Calculated properties

Within PBE+U, LiMnO$_4$Ta [P4$_3$22] is found to have a magnetization M of 0.0 Bohr magnetons per atom.
cubic boron nitride was studied in GFN1-xTB (tight binding), where its calculated electronic band gap equals 9.8 eV. Experimentally, it has a band gap of 6.4 eV (zincblende, 300 K).
AsIn$_2$Sb [P4mm] was studied in PBE+D3(BJ), where its mean magnitude of the group velocity on the Fermi surface equals 5.538 10⁵ m/s.
Al$_2$O$_6$SnSr [I$\bar{4}$2m] was studied in HSE06@PBE, where its calculated electronic band gap equals 2.5 eV.
B2 rhodium aluminide was studied in PBE, where its V/N equals 14 Å³/atom.
Within PBEsol, GaInN$_2$ [P3m1] (+1.2% biaxial strain parallel to (0001)) is found to have an energy difference ΔE with respect to the unstrained lattice of 3.349 meV per atom and an average in-plane normal stress (+ tensile, − compressive) of 3.429 GPa.
Within r2SCAN, Cu$_2$ScTi [P4/mmm] (-3.6% biaxial strain in (001), no Poisson relaxation) is found to have an electronic density of states near the Fermi level (within about 0.2 eV) of 0.773 states/eV per atom, a mean magnitude of the group velocity on the Fermi surface of 3.107 10⁵ m/s, a spin polarisation near the Fermi level of 24.16 % and a largest local magnetic moment (spin contribution) of 0.477 μ_B.
Sc2NiSe4 [Fd-3m] was studied in PET-OMat-S (machine-learned potential) (remark: not the ground state), where its lowest optical-branch frequency at the BZ center (negative for an imaginary mode) equals 62.55 cm^-1.
Within WC, cubic perovskite KPbBr3 [Pm-3m] is found to have a calculated minimum vertical band gap of 1.426 eV.
SnC3O8 [C2/m] was studied in LDA, where its lowest optical-branch frequency at the BZ center (negative for an imaginary mode) equals -840.3 cm^-1.
Within PBEsol, InN$_2$Sc [P4/mmm] (-2% axial strain in the [110] direction) is found to have a V/N of 12 Å³/atom.
Pd2CuAl [P-6m2] (at 4 GPa) was studied in EAM (force field) (remark: doubtful: it relaxed to a cell whose proportions differ from the given one's by over 8%), where its V/N equals 14 Å³/atom.
Re2Se3Te [P3m1] was studied in WC, where its electronic density of states near the Fermi level (within about 0.2 eV) equals 0.845 states/eV per atom and its largest local magnetic moment (spin contribution) equals 0.000 μ_B.
Within PBE, BaOSeZn [Pm] is found to have an electron effective mass m* of 0.37 mₑ.
Within PBE, MgO$_2$Zn [Cm] is found to have a length of lattice vector a of 11.86 Å, a b lattice parameter of 3.301 Å, a unit-cell parameter c of 5.673 Å, a mass density of 4.126 g/cc, a mean nearest-neighbour distance of 1.988 Å and a conventional unit-cell parameter β of 118.1 degrees.
Within PBE+D3(BJ), HfMoS4 [Pm] (-1% biaxial strain in the (001) plane) is found to have a length of lattice vector a of 5.774 Å, a b lattice parameter of 3.268 Å, a unit-cell parameter c of 6.178 Å, a mass density of 6.023 g/cc, a mean nearest-neighbour distance of 2.438 Å and a distance from hafnium to the closest atom in its first coordination shell of 2.495 Å.